DFT results

formula, symmetry, system, method, remark, result
diamond cubic Si, "Fd3̄m, no. 227", "interstitial Ag diffusion, path: the lowest for long-range travel, charge +1", DFT-HSE06, the same calculation in r2SCAN missed its lab check, "activation volume for migration (positive when the barrier increases with pressure) 3.4 Å³; rate of change of the diffusion barrier with equibiaxial tensile strain in the (001) plane -26 meV/%; minimum strain derivative of the migration barrier over orientations, uniaxial stress along [110] (tensile strain positive) -31 meV/%; upper limit over orientations of the slope of hopping barrier versus tensile strain, uniaxial loading along [110] 7 meV/%"
hcp Ru, P63/mmc, "Ga migration by the vacancy mechanism, path: the lowest for long-range travel, on Ru's site, paired with a vacancy of Ru", RPBE, a rival form or path lies close; the same calculation in PBEsol missed its lab check, "activation volume for migration (positive when the barrier increases with pressure) 2.2 Å³; rate of change of the diffusion barrier with equibiaxial tensile strain in the (001) plane -65 meV/%; minimum strain derivative of the migration barrier over orientations, uniaxial stress along [100] (tensile strain positive) -58 meV/%; upper limit over orientations of the slope of hopping barrier versus tensile strain, uniaxial loading along [100] 43 meV/%"
HfO2, Pca21, "Au migration by the interstitial mechanism, path: the lowest for long-range travel along one line, charge +3", DFT-HSE06, a rival form or path lies close; not checked against measurements, activation volume for migration (positive when the barrier increases with pressure) 0.3 Å³; rate of change of the diffusion barrier with equibiaxial tensile strain in the (001) plane 87 meV/%; strain coefficient of the migration energy under uniaxial tension along [100] 61 meV/%
4H-SiC, "P6₃mc, no. 186", "interstitial P diffusion, path: the lowest for long-range travel within one plane, charge -1", DFT-r2SCAN, a rival form or path lies close; not checked against measurements, "activation volume for migration (positive when the barrier increases with pressure) -3.9 Å³; rate of change of the diffusion barrier with equibiaxial tensile strain in the (001) plane 167 meV/%; minimum strain derivative of the migration barrier over orientations, uniaxial stress along [100] (tensile strain positive) -21 meV/%; upper limit over orientations of the slope of hopping barrier versus tensile strain, uniaxial loading along [100] 153 meV/%"
hexagonal GaN, -, "interstitial Al diffusion, path: the lowest for long-range travel within one plane, charge +1", DFT-PBEsol, a rival form or path lies close; not checked against measurements, "activation volume for migration (positive when the barrier increases with pressure) 0.5 Å³; rate of change of the diffusion barrier with equibiaxial tensile strain in the (001) plane -70 meV/%; minimum strain derivative of the migration barrier over orientations, uniaxial stress along [100] (tensile strain positive) -68 meV/%; upper limit over orientations of the slope of hopping barrier versus tensile strain, uniaxial loading along [100] 26 meV/%"
fcc Cu, -, "interstitial H diffusion, path: the lowest for long-range travel", RPBE, the same calculation in PBEsol missed its lab check, "activation volume for migration (positive when the barrier increases with pressure) 1.6 Å³; biaxial strain sensitivity of the activation energy for migration, (111) plane, tension positive, signed minimum over orientations -37 meV/%; highest slope of migration energy vs. tensile biaxial strain in the (111) plane among hop orientations -9 meV/%; strain coefficient of the migration energy under uniaxial tension along [100] -2 meV/%"
HfZrO₄, "Pc, no. 7", "interstitial Cr diffusion, an ordered alloy, path: the lowest for long-range travel along one line, charge 0", DFT-PBEsol, a change of spin could lower the barrier; a rival form or path lies close; not checked against measurements, activation volume for migration (positive when the barrier increases with pressure) 3.9 Å³
C, "Fd3̄m, no. 227", "interstitial He diffusion, path: the lowest for long-range travel, charge 0", DFT-PBEsol, the same calculation in r2SCAN missed its lab check, "activation volume for migration (positive when the barrier increases with pressure) 1.1 Å³; rate of change of the diffusion barrier with equibiaxial tensile strain in the (001) plane -52 meV/%; minimum strain derivative of the migration barrier over orientations, uniaxial stress along [110] (tensile strain positive) -106 meV/%; upper limit over orientations of the slope of hopping barrier versus tensile strain, uniaxial loading along [110] 55 meV/%"
α-Ti, -, "vacancy-assisted diffusion of substitutional Zn on Ti sites, path: the lowest for long-range travel within one plane", RPBE, a rival form or path lies close; the same calculation in PBEsol missed its lab check, "activation volume for migration (positive when the barrier increases with pressure) 2.3 Å³; rate of change of the diffusion barrier with equibiaxial tensile strain in the (001) plane -61 meV/%; minimum strain derivative of the migration barrier over orientations, uniaxial stress along [100] (tensile strain positive) -54 meV/%; upper limit over orientations of the slope of hopping barrier versus tensile strain, uniaxial loading along [100] 51 meV/%"